First-principles data

PbTl₃PtRb [Pmm2, No. 25] | HSE06 hybrid DFT | calculated band gap: 0.00 eV